## Ba4Pd (P2/m), (102) surface
r2SCAN meta-GGA results
surface energy per unit area: 0.29 J m⁻²

## Y4Ga2O9 (yttrium gallium oxide) (P21/c, monoclinic), (0 1 1) slab
r2SCAN meta-GGA results
surface energy per unit area: 1.28 J m⁻²

## BaSbTe3 (P212121, orthorhombic), neutral tellurium vacancy
r2SCAN+rVV10 results
change in net spin moment caused by a single vacancy: 0.00 μ_B

## cinnabar (HgS) (P3221, trigonal), substitutional copper impurity at the mercury site
r2SCAN+rVV10, against HSE06's band edges results
donor depth below Ec: 2.05 eV
acceptor ionisation energy (EA − EV): 1.09 eV
deepest defect transition level, from the nearer of the VBM and CBM: 1.09 eV

## ordered NaBr0.5Cl0.5(10-14) (R-3m, rhombohedral)
r2SCAN+rVV10 results
ionisation energy: 6.47 eV

## Zn15BeO16 (zinc beryllium oxide) (Cm, monoclinic)
r2SCANh results
mean atomic volume: 11.4 Å³ per atom

## CoNi7Si8 (cobalt nickel silicide) (P-1, triclinic), (2 0 -1) slab, non-spin-polarized
DFT (PBEsol) results
electron work function: 4.99 eV

## Sn3Se3S (P21/m)
r2SCAN+rVV10 results
incompressibility: 34 GPa

## Rh2Al intermetallic (Pnma, orthorhombic)
r2SCAN meta-GGA results
computed band gap: 0.00 eV

## La3InO6 (lanthanum indium oxide) (Cmc21, orthorhombic)
r2SCAN (on a learned potential's structures, which DFT didn't relax again where its forces were small, with any size correction from that potential's own relaxations) results
activation barrier for oxygen vacancy migration in three dimensions: 1.01 eV

## HfTi4N (hafnium titanium nitride) (C2/c, monoclinic)
r2SCAN meta-GGA results
incompressibility: 141 GPa

## LaNi3B (Imma), (012) surface, no spin
r2SCAN meta-GGA results
surface energy per unit area: 1.65 J m⁻²